compound & symmetry & system & observed & method & remark & result \\
\hline
InGaSe$_{2}$ & #164 & - & - & LDA & doubtful: the gap is so narrow that the bands may be inverted & hole conductivity effective mass (directional harmonic mean) 0.076 m0 \\
lutetium(11$\bar{2}$0) surface & #194 & 8.6 Å thick & Lu (P63/mmc): work function 3.33 eV (polycrystal) & r2SCAN & - & work function φ 3.18 eV \\
NbW$_{2}$MoS$_{8}$ & #156 & neutral Nb on the W site (site 2 of 2), 36-atom supercell, elemental reference states & - & PBE+D3(BJ) & - & defect formation energy -0.70 eV \\
NiCuAl$_{5}$ & #160 & - & - & r2SCAN+rVV10 & - & N(E) within ~0.4 eV of E$_{F}$ 0.362 states/eV per atom \\
GeBiSbSe$_{4}$ & #160 & - & - & rev-vdW-DF2 & - & a-axis lattice constant 4.065 Å; unit-cell parameter c 39.02 Å; ρ$_{calc}$ 6.416 g/cc; mean NN distance 2.823 Å; average interlayer distance d 13.01 Å \\
Si6C5Ge & Pmm2 & Ga substituting for Si (site 1 of 4), 1 in 24 & - & PET-OMAD-S (machine-learned potential) & - & substitution energy E$_{sub}$ 0.82 eV \\
MgCd$_{2}$ZnS$_{4}$ & #156 & - & - & PBEsol & - & volume per atom 22.8 A^3/atom \\
CsCl-type MgAu(110) surface & - & 20.8 Å thick & - & PBE+D3 & - & N(E) within ~0.2 eV of E$_{F}$ 0.299 states/eV per atom \\
Cd2Sn2GeO8 & P-1 & Sb substituting for Sn, 1 in 4 & - & LDA & doubtful: it includes the strain energy of another functional's geometry & substitution energy E$_{sub}$ 1.48 eV \\
Ga$_{5}$NP$_{3}$As(100) surface & #44 & 7.5 Å thick & - & r2SCAN & - & calculated min. direct gap 0.771 eV \\
W2Mo2Se3Te5 & Pm & Bi substituting for Te (site 3 of 5), 1 in 10 & - & PBE & doubtful: it includes the strain energy of another functional's geometry & substitution energy E$_{sub}$ 1.18 eV \\
YSc$_{2}$N$_{3}$ & #139 & C-on-N substitution (next to 5 Sc and 1 Y), 1 out of 15 & - & LDA & doubtful & M$_{tot}$ per cell 0.481 μB; highest spin magnetic moment among all atomic sites 0.138 μB \\
boron trioxide & #167 & - & - & rev-vdW-DF2 & doubtful & hole conductivity effective mass (directional harmonic mean) 1.944 m0 \\
CsKMnH6 & F-43m & (110) surface, 12.0 Å film & - & PBEsol & - & ionization potential 5.01 eV \\
yttrium orthovanadate(110) surface & #141 & 10.0 Å thick & - & PBEsol+U & doubtful: it includes the strain energy of another functional's geometry & E$_{surf}$ 0.85 J m⁻² \\
Fe$_{6}$AlAsN$_{2}$(100) surface & #121 & 5.2 Å thick & - & r2SCAN & - & magnetic moment per atom 1.41 Bohr magnetons per atom \\
FeCoB & #46 & - & - & PET-OMat-S (machine-learned potential) & - & Hill shear modulus 122.2 GPa; Young's modulus E in the Hill approximation 313.9 GPa; Voigt-Reuss-Hill Poisson ratio ν$_{VRH}$ 0.284; polycrystalline longitudinal elastic wave velocity v$_{l}$ 7.195 km/s; v$_{t}$ (polycrystal) 3.949 km/s; Debye temperature from elastic constants 633.1 K \\
LuTlAsCl & #160 & atomically thin sheet, N = 4 layers & - & PBEsol+D3(BJ) & doubtful & conduction band minimum below the vacuum level 5.03 eV \\
VWCN(11$\bar{2}$0) surface & #160 & 7.5 Å thick & - & PBE & - & N(E) within ~0.2 eV of E$_{F}$ 0.626 states/eV per atom \\
HfZrTi$_{2}$N$_{4}$O$_{2}$ & #1 & - & - & SevenNet-l3i5 (machine-learned potential) & - & v$_{t}$ (polycrystal) 3.538 km/s; Debye temperature from elastic constants 518.8 K \\
MnSe2 & Pa-3 & (001) surface, 11.6 Å film & - & r2SCAN & not the ground state & N(E) within ~0.2 eV of E$_{F}$ 0.380 states/eV per atom; spin polarisation near the Fermi level 26.53 %; highest spin magnetic moment among all atomic sites 3.561 μB \\
B27 titanium monosilicide(100) surface & - & 13.1 Å thick & - & r2SCAN & - & work function φ 2.92 eV \\
In$_{2}$CO & #160 & neutral vacant C site, 28-atom supercell, elemental reference states & - & vdW-DF-cx & doubtful: it includes the strain energy of another functional's geometry & defect formation energy -1.70 eV \\
scheelite-type silver perrhenate & - & neutral vacant O site, 24-atom supercell, elemental reference states & - & PBEsol & - & defect formation energy 3.42 eV \\
Al$_{2}$Cu & #71 & - & - & PBEsol & - & a-axis lattice constant 2.802 Å; unit-cell edge length b 3.760 Å; unit-cell parameter c 8.139 Å \\
NaBiSSe & #160 & neutral Bi on the Se site, 28-atom supercell, elemental reference states & - & PBEsol & - & defect formation energy 2.42 eV \\
In$_{2}$ScGaAl$_{4}$N$_{8}$ & #8 & - & - & PBEsol & - & m$_{e}$* 0.23 m0 \\
W$_{2}$MoSi$_{4}$Ge$_{2}$ & #5 & - & - & r2SCAN & doubtful: it includes the strain energy of another functional's geometry & E$_{form}$ -0.13 eV/atom \\
MnFe$_{2}$Co$_{6}$Si$_{3}$ & #139 & - & - & PBE & doubtful & N(E) within ~0.4 eV of E$_{F}$ 0.538 states/eV per atom; spin polarisation near the Fermi level -18.47 % \\
ScGe & Cmcm & (010) surface, 10.1 Å film & - & LDA & - & work function φ 3.12 eV \\
PdNiGeSi & Pmn21 & (100) surface, 6.8 Å film & - & PBEsol & - & E$_{surf}$ 1.63 J m⁻² \\
Cd$_{4}$ZnHgTe$_{6}$ & #6 & - & - & PET-OMAD-S (machine-learned potential) & - & Hill shear modulus 14.37 GPa; Young's modulus E in the Hill approximation 38.60 GPa; highest phonon frequency at q = 0 for the cell used in the calculation 174.3 cm^-1; mixing enthalpy with respect to Pm Cd$_{2}$HgTe$_{3}$ and Pm Cd$_{2}$ZnTe$_{3}$ 2.077 meV per atom; Voigt-Reuss-Hill Poisson ratio ν$_{VRH}$ 0.343; polycrystalline longitudinal elastic wave velocity v$_{l}$ 3.122 km/s \\